Task: estimate the transition-state theory on HSE06-D3(BJ)//r²SCAN+rVV10 result for the reaction O-[C3H9Si]* + GaMe3 → O-GaMe2* + [C3H9Si]Me (GaMe3 = trimethylgallium) at a full inhibitor layer of (dimethylamino)trimethylsilane (bound by SiMe3(NMe2) + H* → SiC3H9* + C2H7N; 2.5 per nm²), less one molecule per cell, on a-HfO$_2$ with a surface OH coverage of 6.7 per nm² (1.19 nm² supercell, gas pressure 10 Pa) (remark: not checked against measurements; one patch of a glass that a learned potential made; with estimated vibrations).
Answer: log10 of the rate constant of the reaction from the adsorbed state in s⁻¹ (250 °C) -10.4